Calculated properties

tetragonal Ru3PtNiAl5 [P4mm, tetragonal], +4.5% shear deformation between [001] and [100] by rev-vdW-DF2 → theoretical band gap E_g 0.0 eV